Calculated properties

HISS predicts that monoclinic AuScCaTe$_3$(110) (space group No. 11) (slab thickness = 10.9 Å) has an ionization potential of 5.07 eV.
BEEF-vdW predicts that orthorhombic Cu$_2$BaTe$_2$(010) (space group No. 62) (slab thickness = 6.6 Å) has an ionization potential of 4.07 eV.
r2SCAN gives orthorhombic MgH$_2$OCl$_2$(001) (space group No. 62) (slab thickness = 11.3 Å) an ionization potential of 5.72 eV.
PBEsol predicts that the (010) surface of Sc2InN3 (space group Pmmn) (9.1 Å film) has an ionization potential of 3.98 eV.
PBEsol predicts that monoclinic SnCdGe$_2$O$_6$(001) (space group No. 15) (slab thickness = 5.3 Å) has an ionization potential of 6.26 eV.
MGGAC gives tetragonal Mn$_2$GeSe$_4$(101) (space group No. 121) (slab thickness = 5.1 Å) (remark: not the ground state) an ionization potential of 6.02 eV.
LDA gives a sheet of PbI2 (space group P3m1) (4 layers) an ionization potential of 6.36 eV.
PBEsol gives a cadmium dopant on a copper site in a sheet of CuC$_4$N$_2$H$_4$Cl$_2$ (sublattice concentration 1/4) (remark: doubtful: the cells may be in different spin or electronic states, so their differences needn't come from the stated change) an ionization potential of 5.51 eV.